r2SCAN+U run on TiRuO₃ in R3c finished: magnetic moment = 0.0 μB/atom